Simulation summary

Task: estimate the HSE result for YZr2NbO8 in I-42m, No. 121.
Answer: computed band gap 5.3 eV

Task: estimate the r2SCAN+rVV10 result for NbSiSe3 in R-3.
Answer: computed band gap 0.2 eV

Q: What does r2SCAN+rVV10 give for PtGaTaTe5 in P21/m, No. 11 (non-spin-polarized)?
A: The computed band gap is 0.0 eV.

Q: What does DD-r2SCANH with spin-orbit coupling give for Lu2MgTaO5N in P21?
A: The computed band gap is 5.5 eV.

Task: estimate the r2SCAN+U+rVV10 result for WMoO2Cl4 in C2/m.
Answer: computed band gap 2.6 eV

Q: What does HSE give for Rb5K4Pt2C4I5 in C2, No. 5?
A: The computed band gap is 1.6 eV.

Q: What does r2SCAN+U give for NiAl2O5 in C2/m, No. 12?
A: The computed band gap is 1.9 eV.

Task: estimate the r2SCAN+rVV10 result for NiCoMnMo4B7N7SeS7Br3Cl3 in P-3, No. 147.
Answer: computed band gap 0.6 eV